Calculated properties

1. cubic perovskite LaMnO3: r2SCAN+U unscreened intraband plasma energy 3.40 eV, lowest plasmon energy ħω_pl 12.26 eV, solar absorptance αs (opaque) 70 %, luminous transmittance of a 10 nm thick film 82 %, avg. Im ε_inter for λ from 800 to 2500 nm 3.3